| formula | case | theory | remark | result |
|---|---|---|---|---|
| α-cristobalite SiO2(101) with a single-silanol density of 4.9 nm⁻² | band of the antisymmetric C-H stretch of CH3 bonded to O (4 modes per cell) at the reacting site after the step O-H* + SiPh(OMe)3 → O-SiPh(OMe)2* + MeOH, 1.6 nm² cell | PBEsol | not checked against measurements; the product may have lower forms; rough, from few k-points | IR intensity per cell summed over both in-plane directions 49 km/mol |
| gas-phase ion-pair formation e⁻ + SnH3Me → SnH3⁺ + CH3⁻ + e⁻ | - | r2SCAN-D4//ωB97X-D3(BJ) | not checked against measurements | reaction threshold energy from thermochemistry at 0 K 10.53 eV |
| outward diffusion of C at the Ru/Si-terminated CsCl-type RuSi(110) surface | 1.4 C atoms/nm², from its most stable site up to 2.15 Å deep to that on the surface | r2SCAN+rVV10 + harmonic transition-state theory on rescaled rev-vdW-DF2 geometries and vibrations | not checked against measurements | decadic logarithm of the 200 °C rate coefficient in s⁻¹ 11.0; decadic logarithm of the 300 °C rate coefficient in s⁻¹ 11.4; decadic logarithm of the 400 °C rate coefficient in s⁻¹ 11.7 |
| reaction SiOC(CH3)(CHC(CH3)(O))* → acac* + Si* on Co/Si-terminated CoSi(100) | acac: acetylacetonate | rev-vdW-DF2 | not checked against measurements | surface reaction energy ΔE, each adsorbate in its own cell 0.11 eV |